First-principles data

Formula, Symmetry, Case, Theory, Remark, Result
Sn6Te5Se, Amm2, -, rev-vdW-DF2, -, formation enthalpy -0.30 eV per atom
LaPd2As2, I4/mmm, -, revPBE, -, DOS near EF (about ±0.2 eV) 0.341 states/eV per atom
Cs2MgAsI, "Ima2, No. 46", -, PET-OMat-S (machine-learned potential), without LO-TO splitting, top zone-centre optical mode 327 cm⁻¹
barium hexafluorogermanate, "R-3m, No. 166", +0.8% biaxial strain in the (0001) plane, WC, -, energy relative to the unstrained structure 0.598 meV atom⁻¹; average of the two in-plane principal stresses (tension taken as positive) 0.775 GPa